First-principles data

When In2Au4BiSb (Amm2) (2 + 2 superlattice) is calculated with DFT (r2SCAN), the average distance between Bi and its 5 nearest neighbours is 2.967 Å.